Q: What does r2SCAN-D4//PBE0-D3(BJ) give for the gas-phase reaction [Au(iPr-fmd)]2 → 2 Au(iPr-fmd) (iPr-fmd: N,N'-diisopropylformamidinato) (remark: not checked against measurements)?
A: The ΔH_298K of dissociation is 526.5 kJ/mol.

Task: estimate the PBEsol (partly with r2SCAN force constants) + T-matrix and Boltzmann transport result for V_Ge in rutile germanium dioxide (q = -4, defect density 1×10²⁰ cm⁻³, without phonon-carrier scattering, orientational average) (remark: the same calculation in r2SCAN missed its lab check on dopants that give free carriers; the defect's scattering is probably a little low; the change in the bonds probably reaches beyond the atoms calculated; a lower structure may have been missed; this charge state may not be the stable one).
Answer: phononic thermal conductivity k_ph at 200 K 41.5 W m⁻¹ K⁻¹, phononic thermal conductivity k_ph at 400 K 22.3 W m⁻¹ K⁻¹ and phononic thermal conductivity k_ph at 600 K 15.5 W m⁻¹ K⁻¹

Q: What does r2SCAN+rVV10//rev-vdW-DF2 give for Rh(CH2CHCH)(CO)2* → Rh(CO)2* + CH2CHCH* on Rh(211) (remark: the same calculation in rev-vdW-DF2 missed its lab check; the slab's lower magnetic state isn't used)?
A: The E_TS − E_IS, with the adsorbed reactant as initial state is 0.27 eV.

Q: What does LDA give for Zn-Ge co-doped wurtzite GaN with 8.33% Zn and 8.33% Ge on the cation sites (unstressed, disorder represented by a single Ga40Zn4Ge4N48 quasirandom cell) (remark: not checked against measurements)?
A: The κ_⊥ (static, perpendicular to c, fixed strain) is 10.06 and the static dielectric tensor component ε_33 at fixed strain is 11.19.

Q: What does optB88-vdW//rev-vdW-DF2 give for the reaction MoCl5* → MoCl4* + Cl* on Si-terminated Mo5Si3(110) (remark: the same calculation in rev-vdW-DF2 missed its lab check; it probably has a faster way to split)?
A: The E_TS − E_IS, with the adsorbed reactant as initial state is 0.12 eV and the apparent activation energy relative to the gas-phase reactant is -3.65 eV.

Q: What does r2SCAN give for an O atom (bonded to 1 In, 1 Ga and 2 Zn; 3.30 Å from the defect) at interstitial H (charge -1; as H on metal; nearest metals Ga at 1.7 Å, Zn at 1.8 Å, Zn at 2.6 Å, In at 3.0 Å and Ga at 3.1 Å) in amorphous InGaZnO4 (cooled at 270 K/ps) (remark: such values missed their lab check; a learned potential made the glass; usually not the lowest form at this charge)?
A: The ¹⁷O quadrupolar coupling constant C_Q is -1.97 MHz and the asymmetry parameter η of the electric field gradient tensor is 0.66.

Task: estimate the HSE06 (partly with r2SCAN force constants) + T-matrix and Boltzmann transport result for Ge on Al's site in zinc-blende AlAs in F-43m (charge +1, no free-carrier scattering) (remark: the same calculation in r2SCAN missed its lab check on dopants that give free carriers; the defect's scattering is probably a little low).
Answer: κ_L at 300 K with 1 × 10¹⁷ defects/cm³ 100 W m⁻¹ K⁻¹, κ_ph (T = 300 K, n_def = 1 × 10¹⁸ cm⁻³) 99.2 W m⁻¹ K⁻¹, k_L (300 K, defect conc. 1e19 cm⁻³) 92.4 W m⁻¹ K⁻¹, κ_ph (T = 300 K, N_def = 1 × 10²⁰ cm⁻³) 61.4 W m⁻¹ K⁻¹ and κ_lat(300 K) at a defect concentration of 1×10²¹ cm⁻³ 25.0 W m⁻¹ K⁻¹

Q: What does HSE06 on r2SCAN+rVV10 geometries give for monoclinic (P21/c) ZrO2 with Yb on 12.5% of the cation sites and compensating vacancies on 3.12% of the O sites (stress-free, one quasi-random Zr28Yb4O62 cell) (remark: not checked against measurements)?
A: The energy difference from the polar Pca2_1 phase, E − E(Pca2_1) is -42.8 meV per formula unit.

Task: estimate the transition-state theory on rev-vdW-DF2//r2SCAN+rVV10 result for the reaction GeH4(g) → GeH3* + H* (dissociative adsorption) at the two atoms of one dimer (bare Si and bare Si) on clean Si(001)-(2×1) surface, ε_xx = ε_yy = +3.0% (2.51 nm² supercell) (remark: r2SCAN+rVV10 missed its lab check on barriers).
Answer: common logarithm of the rate constant in s⁻¹ for the adsorbed reactant to cross the barrier at 800 °C 10.8 and common logarithm of the rate constant in s⁻¹ for the adsorbed reactant to cross the barrier at 1000 °C 11.0

Task: estimate the r2SCAN+rVV10 on r2SCAN geometries result for one extra Ga atom in phosphosilicate glass whose P:Si atomic ratio is 1:8 (defect charge +1, E_F at mid-gap, mean over cells (lowest-energy site in each)) (remark: not checked against measurements; the glass is a bond-switching model).
Answer: formation energy with μ_Ga = E(bulk Ga) 0.48 eV and dissolution energy with respect to a free Ga atom -2.55 eV

Task: estimate the transition-state theory on r2SCAN+rVV10 result for pentakis(dimethylamido)tantalum adsorbed on a full inhibitor layer of bis(dimethylamino)dimethylsilane (bound by SiMe2(NMe2)2 → SiC4H12N* + C2H6N*; 1.3 per nm²) on pristine W(110) (surface cell area 1.48 nm², p = 10 Pa) (remark: not checked against measurements; with estimated vibrations).
Answer: log10(θ) at adsorption-desorption equilibrium for the intact molecule, 250 °C, reactions ignored -9.5

Task: estimate the LDA result for Hf0.5Zr0.5O2 (Pca2₁) doped with Si at 6.25% of the cation sublattice (coherent with the (111) plane of the polar phase at -1% biaxial strain, in its own most stable orientation, one SQS supercell (Hf15Zr15Si2O64)) (remark: not checked against measurements).
Answer: shortest edge length of the pseudo-cubic unit cell 4.945 Å, intermediate edge length of the pseudocubic cell 4.968 Å and longest edge of the pseudocubic cell 5.215 Å

Q: What does LAK on r2SCAN geometries give for an O vacancy (charge +1; the missing O was bonded to 2 Ga; nearest metals Ga at 1.7 Å, Ga at 1.9 Å, Ga at 2.6 Å, In at 3.3 Å and In at 3.6 Å) in amorphous InGaO_x (In/Ga = 1/2) (remark: not checked against measurements; a learned potential made the glass; this form is never the stable one in HSE06)?
A: The square root of the second central moment of the full EPR spectrum due to In, Ga and H hyperfine interactions is 54.8 mT, the rms EPR linewidth ΔB_rms (whole pattern, In, Ga and H hyperfine structure, top-contributing nucleus left out) is 29.5 mT and the effective fraction of the ~180-atom cell over which the spin is delocalised (participation ratio) is 0.044.

Q: What does binary-encounter-Bethe (BEB) theory on Hartree-Fock orbitals with an ωB97M-V threshold give for gaseous tBuCHO (name: 2,2-dimethylpropanal) (remark: not checked against measurements)?
A: The total electron-impact ionization cross section Q_ion(10 eV) is 0.0339 Å², the total electron-impact ionization cross section Q_ion(12 eV) is 0.247 Å², the total electron-impact ionization cross section Q_ion(15 eV) is 0.929 Å², the total electron-impact ionization cross section Q_ion(20 eV) is 3.60 Å², the total electron-impact ionization cross section Q_ion(30 eV) is 8.09 Å² and the total electron-impact ionization cross section Q_ion(50 eV) is 12.2 Å².

Task: estimate the PBE0-D3(BJ) on r2SCAN+rVV10 geometries result for one CH4 molecule in Si28B24N54C8H10 model of amorphous SiBCN with 8 at.% hydrogen (one cell's permeation bottleneck, inside a 4 Si/3 B/7 N ring, center 1.54 Å from the nearest original glass atom position, tightest contact 1.56 Å from H to B) (remark: not checked against measurements; the glass is a bond-switching model; for the intact gas, which may also react with the glass; counted from a lower form of the glass).
Answer: bottleneck energy of the easiest diffusion path through the glass, relative to the most stable site 4.81 eV

Q: What does rev-vdW-DF2 give for As on S's site in free-standing monolayer 1T-ZrS2 (remark: not checked against measurements)?
A: The formation energy of the neutral defect relative to solid As and α-S is 2.89 eV.

Q: What does PBEsol on rescaled r2SCAN geometries give for an extra C atom in amorphous Ru50Ta50 (in one cell, at the most stable site, with nearby atoms Ru 2.10, Ta 2.14, Ta 2.15, Ru 2.17, Ta 2.17, Ta 2.21 Å away, without zero-point energy) (remark: not checked against measurements; a learned potential made the glass)?
A: The solution energy at the most stable site (per atom, from diamond) is -0.91 eV.

Task: estimate the r2SCAN+rVV10 result for a rearranged form of amorphous Si3N4 with NH2 and NH, after adsorbing 6.9 HCl per nm² (1.16 nm² cell) (remark: a rebuilt layer, which a real surface needn't reach; one patch of a glass that a learned potential made).
Answer: mean Bader charge on the unmodified surface, lifted N bonded to 1 added H -2.40 e, average Bader atomic charge after the modification, for lifted surface N bonded to 1 of the added H -2.03 e, mean bond length before surface treatment for the retained back bonds to silicon of a lifted surface nitrogen atom binding 1 added H 1.721 Å and average length of the remaining back bonds to Si on the modified surface, for lifted surface N binding 1 added H 1.694 Å

Q: What does PBEsol give for F on O's site in a stack of monoclinic ZrO2(010) between TiN(001) electrodes (2.0 Å from the electrode's outer plane at interface 1, at a site bonded to 1 Ti + 2 Zr, 9.2×10¹³ per cm²) (remark: one site in one model; not checked against measurements)?
A: The E_form (E_F = electrode Fermi level, μ referenced to molecular F2 and O2) is 0.52 eV.

Q: What does r2SCAN give for amorphous In-Ga oxide (In:Ga = 3:1) (remark: a learned potential made the glass; sensitive to soft modes)?
A: The ionic part of the static dielectric constant is 11.1.

Q: What does r2SCAN+rVV10 give for the etch step (*O)2SiCl2 + HF(g) → (*O)SiCl2F + *OH (HF breaking the Si-O back bond; once the site has reacted with 1 HCl) on a-SiO2 surface with OH coverage of 4.1 nm⁻² (cleavage of the 1.61 Å bond of the Si initially coordinated by O at 1.60 and 1.61 Å and Cl at 2.02 and 2.04 Å, cell area 1.45 nm²) (remark: one patch of a glass that a learned potential made; one site of one small amorphous model; the surface is metastable, as it has a lower form)?
A: The Si–F distance of the newly created bond at the product geometry is 1.58 Å and the O–H distance of the newly created bond at the product geometry is 0.97 Å.

Task: estimate the HSE06 on r2SCAN geometries result for a Ga atom (bonded to 4 O at 1.81 to 1.89 Å) (the higher in coupling of 2 such) in a-InGaZnO (In:Ga:Zn = 2:2:1) (quenched structure 6, no defects) (remark: such values missed their lab check; a learned potential made the glass).
Answer: ⁷¹Ga NMR quadrupolar coupling parameter C_Q 21.9 MHz

Q: What does r2SCAN-D4//ωB97X-D3(BJ) give for the gas-phase protolysis Ga(C2H5)3 + HCl → Ga(C2H5)2Cl + C2H6?
A: The enthalpy change from reactants to products at 298 K is -165.1 kJ/mol.

Q: What does r2SCAN+rVV10 give for adsorbed Au cluster of size n = 5 on Ir(111) (non-reacted adsorption configuration) (remark: this method missed its lab check)?
A: The energy of the heaped or upright form less the flat-lying form is 0.33 eV.